bare W(110), MoOF4 adsorbed on a full inhibitor layer of aniline (bound by aniline → C6H6N* + ½ H2; 2.0 per nm²), 1.48 nm² cell; r2SCAN+rVV10; shortest distance from the molecule's F to the surface's W: 2.08 Å; shortest distance from the molecule's O to the surface's W: 2.06 Å; shortest distance from the molecule's Mo to the surface's W: 2.56 Å; height of the precursor's Mo above the undisturbed layer's top heavy atom: -0.2 Å; net Bader charge of the adsorbed molecule: -2.04 e